Calculated properties

Compound, Symmetry, Functional, Calculated difference between the minimum direct gap and the fundamental gap with the optimally tuned hybrid functional [eV]
tetragonal HgCdS2, P-4m2, "an optimally tuned hybrid (PBE-based, with a spin-orbit correction)", 0.00